{"compound": "RuLaC2", "space_group": "Cmcm", "method": "PET-OMAD-S (machine-learned potential)", "heat of formation [eV per atom]": -0.19}
{"compound": "VFe2", "space_group": "Fd-3m", "method": "MACE-MPA-0 (machine-learned potential)", "heat of formation [eV per atom]": -0.03}
{"compound": "SnPo", "space_group": "F-43m", "method": "PBEsol+SOC", "heat of formation [eV per atom]": 0.18}
{"compound": "BaKSb", "space_group": "F-43m", "method": "RPA@r2SCAN", "heat of formation [eV per atom]": -0.91}
{"compound": "HfZr4C4O", "space_group": "I4/mmm", "method": "r2SCAN", "heat of formation [eV per atom]": -1.43}
{"compound": "Cu2TlCsBr4", "space_group": "I222", "method": "SOGGA", "heat of formation [eV per atom]": -0.80}
{"compound": "ZrPtSe3Te", "space_group": "Cm", "method": "r2SCAN+D3(BJ)", "heat of formation [eV per atom]": -0.84}
{"compound": "AgAsF4", "space_group": "Pmn21", "method": "PBEsol", "heat of formation [eV per atom]": -1.59}
{"compound": "Sn2Zn4Te3Se3", "space_group": "C2/m", "method": "PBEsol", "heat of formation [eV per atom]": -0.29}
{"compound": "Pt2Co3Si4", "space_group": "P3m1", "method": "PBEsol", "heat of formation [eV per atom]": -0.35}
{"compound": "SnSrO3", "space_group": "P4/mbm", "method": "MACE-MPA-0 (machine-learned potential)", "heat of formation [eV per atom]": -2.37}
{"compound": "Cd3Hg2Se5", "space_group": "Imm2", "method": "mBEEF", "remark": "doubtful: it includes the strain energy of another functional's geometry", "heat of formation [eV per atom]": -0.49}